DFT results

crystal & space group & method & result \\
\hline
tetragonal GaRu5Zr2Si2 & P4/mbm & DFT-r2SCAN & quadrupole coupling size (Ga) 15.4 MHz; highest NQR line (Ga) 7.72 MHz; field gradient Vzz (Si) 0.74 ×10²¹ V/m²; field gradient's asymmetry (Si) 0.15 \\
trigonal MoBaRbF6 & P-31c & r2SCAN+U & quadrupole coupling size (Ba) 84.9 MHz; highest NQR line (Ba) 42.4 MHz; field gradient Vzz (Mo) 3.08 ×10²¹ V/m²; field gradient's asymmetry (Mo) 0.00; quadrupole coupling size (Mo) 1.64 MHz; highest NQR line (Mo) 0.491 MHz \\